Crystal, Symmetry, System, Theory, Remark, Result
CsCdPO4, P63, -, r2SCAN meta-GGA, -, mass per unit volume 4.43 g cm⁻³; energy relative to competing phases 21 meV per atom; cohesive energy Ec 4.54 eV atom⁻¹
Sn in Al35Ga10In3N48, -, -, "Our DFT code (r2SCAN, Freysoldt)", -, depth of the transition level between the +1 and −1 charge states 0.0192 eV; effective U 0.0511 eV; energy for optical ionization 1.39 eV
Bi(IO3)2Cl, C2, -, vdW-DF3-opt2, -, mean atomic volume 19.5 Å^3/atom
CaAl2Si2, P-3m1, (0001) surface, r2SCAN meta-GGA, -, surface energy γ 0.90 J/m²
"Si: silicon with 1 As and 1 B added, and 1 Si removed, in charge state −1, structure e645d1", -, -, r2SCAN meta-GGA, -, E − E_start -1.03 eV
CsKMg(CO3)2, R-3m, -, HSE06+D3, -, heat of formation -2.01 eV atom⁻¹
MgIn2Se4, P21/m, -, HSE06+D3, -, calculated bandgap energy 1.91 eV
Ca3AsBr3, Pm-3m, -, r2SCAN+rVV10, -, mass per unit volume 3.54 g cm⁻³; energy relative to competing phases -13 meV per atom; cohesive energy Ec 4.07 eV atom⁻¹
LiMgTa4O12, Pmmm, (111) surface, r2SCAN meta-GGA, -, surface energy γ 1.36 J/m²
ThRe2B2, Fddd, (111) surface, RPBE, "on (111), with the saddle 0.29 eV below the gas", dissociative adsorption barrier of gas-phase N2 (RPBE) 0.00 eV
strontium stannate, Imma, "(101) surface, against: InP", "band alignment (HSE06, as a correction to r2SCAN+rVV10)", -, HSE06 CBO vs. InP 1.81 eV; HSE06 hole injection barrier from InP 0.35 eV; minimum band offset relative to InP (HSE06) 0.35 eV
Rb2NaGaF6:Cr³⁺ at 4.7 GPa, -, -, our DFT code and PySCF (periodic CASCI), -, energy of the ²E state 1.948 eV; ⁴T_2 absorption 1.921 eV; photon energy of the emitted light 1.543 eV